First-principles data

Zn16Cu7Gd6 (space group I-42m, #121) | PBE+U | mean atomic volume 17.3 Å3/atom